Simulation summary

With vdW-DF-C09, we obtain for GaAlO3 (Cm, No. 8) a volume of 10.1 Å³/atom.